Within HSE06 on r²SCAN geometries, an O atom (bonded to 3 In and 1 Zn; 3.31 Å from the defect) at interstitial H (charge +1; as a hydroxyl; nearest metals Ga at 2.3 Å, Ga at 2.4 Å, In at 2.6 Å, Ga at 3.0 Å and Ga at 3.0 Å) in non-crystalline InGaZnO₄ formed by cooling at 3 kelvin per picosecond (remark: such values missed their lab check; a learned potential made the glass; the sign means little, as η is near 1) is found to have a quadrupole coupling C_Q of ¹⁷O of 2.50 MHz.